First-principles data

| Crystal | Space group | Method | Result |
|---|---|---|---|
| CsLa8Au2Ge2As5Te2 | R-3m | r2SCAN+rVV10 | shear modulus μ 35 GPa; elastic modulus 88 GPa |
| (221) LiTiPt$_2$ surface | Fm-3m, #225 | r2SCAN | γ$_{surf}$ 1.5 J/m^2 |